Calculations on Ti3Ta2Al2 in R-3m with r2SCAN meta-GGA yield a DOS(EF) of 0.85 per eV per atom.

Calculations on Zr4TiAl3 in Pmma with r2SCAN meta-GGA yield a shortest Zr–Al bond length of 2.93 Å and a shortest Zr–Ti bond length of 2.99 Å.

Calculations on Fr2Np(AsO4)2 in I4_1/amd with r2SCAN+U yield a heat of formation of -2.17 eV per atom.

Calculations on SrYSn6 in P4/mmm with r2SCAN meta-GGA yield a computed fundamental gap including spin–orbit effects of 0.00 eV.

With r2SCAN meta-GGA, we obtain for inverse Heusler Fe2MnGa a Ga 4p PDOS per atom integrated over occupied states of 2.9 and a centre of gravity of the occupied Ga 4p states with respect to the Fermi energy of -3.67 eV.

Calculations on Nb2B3 in Cmcm with r2SCAN meta-GGA yield a ρλ figure of merit along the worst transport axis of 14.8 ×10⁻¹⁶ Ω m².

Calculations on Na2CdSi2O6 in Pmn21 with r2SCAN meta-GGA yield an electron effective mass along c of 0.47 mₑ, an electron effective mass along a of 0.47 mₑ and a me* along b of 0.48 mₑ.

With r2SCAN meta-GGA, we obtain for NbNiCuAl in F-43m a heat of formation of -0.30 eV per atom.